Computed values

r2SCAN molecular dynamics gives the recoil ejection of Mo from the surface of clean Mo(110) surface after addition of 1.2 F/nm² (Mo launched straight out along the surface normal, 10×Mo-Mo + 1×Mo-F bonds, 1.48 Å under the highest atom, A = 0.84 nm², T = 0 K) (remark: this method missed its lab check on differences between elements' cohesive energies; it probably has to squeeze past another atom) a threshold recoil energy of 8.00 eV and a ratio of the threshold recoil energy to the frozen-atom removal energy of 1.14.
r2SCAN on HSE06 geometries gives a complex of Ge at the Al position and a missing N atom in 2H-aluminium nitride (charge -3, spin 1/2, about Cs symmetry, nucleus: Al with 3 N at 1.90 to 1.93 Å and 1 Ge at 2.34 Å, 2.34 Å from the atom with the most spin, mean of 2 alike) a quadrupole coupling eQVzz/h of ²⁷Al of -5.18 MHz and a net spin on the atom (in its Voronoi cell) of 0.108 electrons.
r2SCAN on r2SCAN+rVV10 geometries gives a C atom (bonded to 3 H and O; one of 4 alike) of intact adsorbed Ti(OMe)4 on Ir(111), with a quarter layer of O in fcc hollows (2×2) (coverage 0.98 per nm²) (remark: a bond of the surface opens) a Bader charge of C (ground state) of 0.46 e, a Bader charge of C (with the core hole, counting its charge) of -0.61 e, an adsorbate's gain of Bader electrons with the core hole (which overstates the charge transfer) of 0.47 and a range of the initial-state C 1s shifts over the like atoms (highest less lowest) of 0.47 eV.
HSE06-D3(BJ)//r2SCAN+rVV10 gives the reaction CH4(g) + H* → CH3* + H2(g) (exchange with a surface group; the two bonds swap partners) at a surface Si atom on H-capped 4H-SiC(11-20) (cell area 1.07 nm²) (remark: not checked against measurements) an adsorption energy before reaction (negative if bound) of -0.16 eV, a reaction energy (from the separated reactants to the separated products) of 0.30 eV, a reaction energy (from the separated reactants to the adsorbed products, before desorption) of 0.24 eV and a desorption energy of the gaseous product of 0.07 eV.
r2SCAN ΔSCF on r2SCAN+rVV10 geometries gives a C atom (bonded to H, O and 2 C) of intact adsorbed iPrOH on clean InP(110) (adsorbate coverage of 0.68 per nm²) (remark: not checked against measurements) a core-level C 1s binding-energy shift (relative to C bonded to H, O and 2 C in gaseous iPrOH) of -0.42 eV, an initial-state part of the C 1s shift (relative to C bonded to H, O and 2 C in gaseous iPrOH) of 1.17 eV and a final-state (screening) part of the C 1s shift (relative to C bonded to H, O and 2 C in gaseous iPrOH) of -1.59 eV.
HSE predicts that P on N's site next to a vacancy of Ga in wurtzite GaN [P63mc] (net spin 0 μB at charge -1 and 1 μB at charge -2) (remark: the same atoms are lower as another defect; a lower electronic state was found; such values missed their lab check) has a relaxation energy (charge -1, from the geometry of charge -2) of 0.75 eV, a Huang Rhys factor (charge -1, from the geometry of charge -2) of 17, an effective phonon energy (charge -1, along the -1/-2 configuration coordinate) of 39 meV, a relaxation energy (charge -2, from the geometry of charge -1) of 1.20 eV, a Huang Rhys factor (charge -2, from the geometry of charge -1) of 42 and an effective phonon energy (charge -2, along the -1/-2 configuration coordinate) of 26 meV.
r2SCAN molecular dynamics predicts that one impact of a neutral 50 eV Ar atom on Cl-covered monoclinic HfO2(-111) with 2.3 terminal (on-top) and 6.9 bridging Cl per nm² (incident along the surface normal, impact point 0.1 Å from the centre of the widest gap among the topmost atoms, path 0.14 Å from O at 0.6 Å below the top and 1.89 Å from Hf at 0.1 Å below the top, substrate at 0 K, depths relative to the highest host atom, positive downward) (remark: the slab is thin for this impact; one trajectory, not a mean) has a depth of the projectile (at 26.9 fs) of -0.93 Å, a depth of the projectile (at 30.2 fs) of -0.55 Å, a depth of the projectile (at 62.5 fs) of 1.49 Å, a depth of the projectile (at 102.2 fs) of 3.36 Å, a depth of the projectile (at 207.8 fs) of 2.39 Å and a depth of the projectile (at 330.8 fs) of 0.90 Å.
PBEsol ΔSCF on r2SCAN+rVV10 geometries predicts that a surface Al atom (bonded to 4 O and F; 6.3 Å below the adsorbate-free surface's top heavy atom) beside intact adsorbed MgCp2 on amorphous Al2O3 surface at a coverage of 7.2 F atoms per nm² (adsorbate coverage of 0.90 per nm²) (remark: its lab check passed, but had no case like this; one small patch, and a learned potential made the glass; the surface is metastable, as it has a lower form; partly dissociated, with a bond stretched by over 18%; a bond of the surface opens) has a core-level Al 2p3/2 binding-energy shift (relative to the substrate's own line) of -0.46 eV.
rev-vdW-DF2 gives the band of the symmetric C-H stretch of CH3 bonded to Si (2 modes per cell) at the reacting site after the step O-H* + SiMe3(OEt) → O-SiMe2(OEt)* + CH4 on hydroxylated α-cristobalite SiO2(101) (single silanols, 4.9 OH/nm²) (1.6 nm² surface cell) (remark: such values missed their lab check in r2SCAN+rVV10; the product may have lower forms) a harmonic wavenumber (intensity-weighted mean) of 2939 cm-1.
rev-vdW-DF2 gives an ordered monolayer of the carboxylic acid C13H10O2 (R-COOH → RCOO* + ½ H2, R = biphenyl-4-yl) on adsorbate-free Ni(111) surface (4.81 molecules/nm², 2 per cell) a mean number of bonds to the surface of 2 per molecule and a mean bond length from the molecule's O to the surface's Ni of 1.94 Å.
r2SCAN+rVV10 predicts that one N2 molecule in CaMgSi2O6 (amorphous) (at one cell's bottleneck, in a ring of 2 Mg, 4 Si and 6 O atoms, centred 1.74 Å from the nearest atom of the undisturbed glass, closest contact N to Mg 2.38 Å) (remark: not checked against measurements; a learned potential made the glass; bonds of the glass change) has a barrier to permeation (highest point of the easiest path through the glass, relative to the free gas) of 1.92 eV, a barrier to diffusion (highest point of the easiest path through the glass, relative to the lowest site) of 1.79 eV and a zero-point correction to the barrier to permeation of 0.07 eV.
LAK on r2SCAN geometries predicts that a Zn atom (bonded to 4 O; 2.85 Å from the defect) at interstitial H (charge -1; as a hydroxyl; nearest metals Ga at 2.5 Å, Ga at 2.7 Å, In at 2.7 Å, In at 2.7 Å and Zn at 2.8 Å) in amorphous In-Ga-Zn oxide (In:Ga:Zn = 1:4:1) (remark: such values missed their lab check; a learned potential made the glass; metals trap two of the electrons, and in HSE06 such forms are almost never as stable as charge +1; includes a lasting rearrangement of the glass) has a quadrupole coupling C_Q of ⁶⁷Zn of 27.5 MHz.
r2SCAN-D4//ωB97X-D3(BJ) predicts that the gas-phase ion-pair formation e⁻ + Ge(NMe2) → Ge⁻ + NMe2⁺ (rearranged) + e⁻ (remark: not checked against measurements) has a thermochemical threshold energy at 0 K of 7.68 eV.
r²SCAN gives nitrogen on the oxygen site with added fluorine near the interface of a-HfO2 on a-In2O3 (d_int = 2.3 Å (in a-In2O3, from interface #1)) (remark: one site in one model; the glass itself may hold the carrier; includes a wider rearrangement of the stack; the same calculation in HSE06 missed its lab check) a transition level above valence band of amorphous In2O3 (+4/+3) of 0.88 eV.
LAK with a full core hole on r2SCAN geometries gives an O atom (neighbours Ga at 1.97 Å (which has 5 O), In at 2.13 Å (7 O), In at 2.17 Å (5 O), Zn at 2.40 Å (5 O)) in amorphous In-Ga-Zn oxide (In:Ga:Zn = 2:1:2) (defect-free, quenched sample 5, 1 eV broadening, energy scale calibrated to ZnO's measured peak) (remark: not checked against measurements; a learned potential made the glass) a peak cross-section of the O K-edge absorption (1st of 2 peaks) of 0.99 Mb and a peak cross-section of the O K-edge absorption (2nd of 2 peaks) of 1.04 Mb.
RPBE//r2SCAN+rVV10 predicts that the etch step (*N)3SiF + HF(g) + NH3(g) → (*N)2SiF2 + *NH + NH3(g) (HF breaking the Si-N back bond, with NH3 as the proton's relay) on non-crystalline Si3N4 with areal densities of 4.3 fluorine atoms/nm² and 4.3 NH groups/nm² (cleavage of the 1.80 Å bond of the Si initially coordinated by F at 1.58 Å and N at 1.73, 1.77 and 1.80 Å, cell area 1.16 nm²) (remark: r2SCAN+rVV10 missed its lab check on barriers; a barrierless path may exist; a higher saddle may lie on the way; a lower path may exist; its edge-sharing tetrahedra may be unusually reactive; one patch of a glass that a learned potential made; one site of one small amorphous model; the saddle covers only a later part of the step; the surface is metastable, as it has a lower form) has an activation barrier (from the start of the path) of 2.49 eV and a transition-state energy (relative to the separated reactants) of 1.48 eV.